Calculated properties

LAK + Landauer transport run on Ni segregated at the fcc Al Σ5 (310)[001] symmetric tilt GB, interstitial segregant, 3.96 atoms/nm² of boundary (remark: the same calculation in r2SCAN missed its lab check on pure metals' clean boundaries; may not be converged) finished: solute contribution to the specific grain boundary resistance = 0.097 fΩ m², specific resistance = 0.448 fΩ m², mean electron reflectivity = 38.7 %, Landauer conductance per unit area = 0.8646 ×10¹⁵ S/m²
PBE0-D3(BJ)/SMD//B3LYP-D4 run on Si–N bond-breaking reaction between OH⁻ and Si(NH2)2-NH in the Si3N4 model ring Si(NH2)2NH(SiH2NH)3 under aqueous conditions, 1 M etchant, 3 more waters treated explicitly, associative channel (remark: this method missed its lab check; ωB97M-V's Si-N barriers are far below those from measured etch rates) finished: ΔG‡ at 25 °C (maximum rise in G from the reactants or any prior minimum) = 69.0 kJ/mol, per-bond log10 TST rate (rate in s⁻¹) for 1 M etchant at T = 25 °C = 0.7
HSE06 at r²SCAN's lattice run on 4H-SiC (space group P63mc), Mg on Si's site next to interstitial O, 4H polytype, charge +1, Cs symmetry, local vibrational mode: the only one, mainly a stretch of C-O finished: harmonic frequency ω = 1361 cm⁻¹
optB86b-vdW run on parallel BN bilayer along the Ab Bc → Ab Ca sliding path, +4% in-plane biaxial strain, sites labeled bottom to top, uppercase for anions and lowercase for cations (remark: not checked against measurements; this method probably binds layers somewhat too strongly) finished: interlayer binding energy per unit area = 23.25 meV/Å^2, activation energy for interlayer sliding = 5.30 meV per unit cell, sliding barrier per area ΔE/A = 0.899 meV/Å^2
RPBE + transition-state theory with a kT/h prefactor run on SiO2 on Si(001), Si dangling bond (backed by three Si, a centre of the Pb family) near the interface, 0.9 Å into the Si from interface 1, total charge 0, reaction: Si-H + H′2 → Si-H′ + HH′ (remark: one path at one site in one model; the same calculation in HSE06 missed its lab check) finished: log10 of the ZPE-corrected forward rate constant in s⁻¹ at 125 °C = -19.1, log10 of the ZPE-corrected forward rate constant in s⁻¹ at 400 °C = -5.8, log10(k_rev/s⁻¹) with zero-point energy correction at 125 °C = -16.7, log10(k_rev/s⁻¹) with zero-point energy correction at 400 °C = -4.3
r²SCAN+rVV10 run on Ru(10-10) + 8.7 I/nm² (adsorbed on the bare surface), reaction HI(g) → I(surface) + 1/2 H2(g), periodic surface cell, 0.92 nm² in area (remark: this method missed its lab check; its electronic state is in doubt; r2SCAN+rVV10's magnetism here may be an artefact) finished: mean ΔE_rxn from zero up to this coverage = -2.06 eV
r²SCAN with a full core hole run on amorphous oxide of In and Ga in the atomic ratio 2:1, O atom (of a hydroxyl; neighbours In at 2.13 Å (which has 6 O), In at 2.29 Å (6 O), In at 2.31 Å (5 O); H at 0.989 Å; 0.99 Å from the defect) at interstitial H (charge +1; as a hydroxyl; nearest metals In at 2.3 Å, In at 2.6 Å, In at 2.7 Å, In at 2.7 Å and Ga at 3.0 Å), broadened by 1 eV, energy scale aligned to the experimental peak of ZnO (remark: not checked against measurements; a learned potential made the glass) finished: maximum cross-section σ_max of the 1st of 3 O K-edge absorption peaks = 0.98 Mb, O K-edge absorption cross section at the 2nd of 3 peaks = 0.99 Mb, O K-edge absorption cross section at the 3rd of 3 peaks = 0.48 Mb
r²SCAN + one-dimensional multiphonon theory with HSE06 coupling run on bixbyite indium oxide, tellurium-on-oxygen substitution, M_tot = 1 μ_B at q = +3, M_tot = 0 μ_B at q = +2, metastable state at q = +3 (remark: it has rearranged away from the named sites; one charge is never the lowest (negative U); other routes probably dominate; such values missed their lab check badly, and real capture can be far faster) finished: direct multiphonon electron capture cross-section at room temperature, charge state +3 = 6.7e-16 cm²
ωB97M-V/C-PCM//B3LYP-D4 run on H3PO4-induced splitting of SiF3-OSiH3 (SiO2 model cluster) at its Si–O bond under aqueous conditions, etchant at 1 mol/L, no additional explicit waters, associative path (remark: this method missed its lab check; the change with temperature is unreliable) finished: per-bond log10 TST rate (rate in s⁻¹) for 1 M etchant at T = 80 °C = 3.2, per-bond log10 TST rate (rate in s⁻¹) for 1 M etchant at T = 160 °C = 3.4
RPBE at r²SCAN's lattice run on CuAu-I ordered In0.5Ga0.5As (space group P-4m2), vacancy-hydrogen pair (Va_In–H_i), In and Ga in alternate (001) planes (the real alloy is mostly random), charge -2, Cs symmetry, local vibrational mode: the 3rd highest of 3, a bend or wag of H across its bond to As finished: harmonic mode frequency ω (64-site supercell, Brillouin zone sampled at one point) = 453 cm⁻¹
PBEsol ΔSCF on r²SCAN geometries run on monoclinic-phase HfO2(001) capacitor with Ti3AlC(001) electrodes, Al atom (bonded to 1 F at 1.90 Å and 8 Ti at 2.65 to 3.16 Å; bonded to the added F; 4.1 Å into the electrode from the electrode's outer plane) at interstitial F (4.1 Å into the electrode from the electrode's outer plane) in a stack (remark: atoms' shifts narrowly missed their lab check; one small model of the interface; the stack's own moments are left out; the frozen core made Al's shifts 12% off in test molecules) finished: Al 2p BE shift vs. the same atom without the defect = 0.77 eV, initial-state term of ΔEB(Al 2p) relative to the same atom in the defect-free model = 0.76 eV, screening part of the defect-induced Al 2p core-level shift (same atom, with vs. without the defect) = 0.01 eV
r²SCAN+rVV10 run on a free-standing (110) film of 6 cation layers cut from rutile (P42/mnm) GeO2, 2×1 cell, bare, doped with 2 Al for Ge and 1 O vacancy per 36 Å² cell, dopants in the second cation layer (remark: this method missed its lab check) finished: Al segregation energy with respect to the middle of the slab (negative values favor segregation) = -0.133 eV per Al
PW6B95-D3(BJ)//ωB97X-D3(BJ) run on gas-phase protolytic ligand exchange between PtF6 and CH3CH(CH3)OH forming Pt(CH3CH(CH3)O)F5 and HF (remark: the same calculation in ωB97M-V missed its lab check on transition metals' reaction enthalpies; a species has a lower, rearranged form; strong spin-orbit coupling is left out) finished: enthalpy of reaction at 298 K = -160.4 kJ/mol
r²SCAN + one-dimensional multiphonon theory with HSE06 coupling run on monoclinic hafnium oxide, vacancy-hydrogen pair (Va_O–H_i), at the O site with 4 Hf neighbors (average distance 2.20 Å), spin moment 1 μB in the 0 charge state and 0 μB in the -1 charge state, with the 0 charge state in a metastable structure (remark: one charge is never the lowest (negative U); one vibration describes it poorly; from an extrapolated curve; other routes probably dominate; such values missed their lab check badly, and real capture can be far faster) finished: direct multiphonon electron capture cross-section at room temperature, charge state 0 = 1.5e-19 cm²
r²SCAN+rVV10 run on a free-standing (001) film of 6 cation layers cut from polar orthorhombic (Pca21) HfO2, polar axis c, 1×2 cell, with 2 × (OH⁻ added on the positive face and H⁺ added on the negative face), doped with 1 Nb for Hf and 1 N for O per 52 Å² cell, dopants in the outermost cation layer at the polarization's negative face (remark: not checked against measurements) finished: minimum separation d_min between niobium and nitrogen atoms = 3.85 Å
r2SCAN run on amorphous oxide of In and Ga in the atomic ratio 1:1, O atom (bonded to 3 In and 1 Ga; 3.44 Å from the defect) at interstitial H (charge -1; as a hydroxyl; nearest metals Ga at 2.4 Å, In at 2.5 Å, In at 2.6 Å, Ga at 3.1 Å and In at 3.2 Å) (remark: such values missed their lab check; a learned potential made the glass; metals trap two of the electrons, and in HSE06 such forms are almost never as stable as charge +1; includes a lasting rearrangement of the glass) finished: ¹⁷O quadrupolar coupling constant C_Q = -2.23 MHz, electric-field-gradient (EFG) asymmetry η = 0.43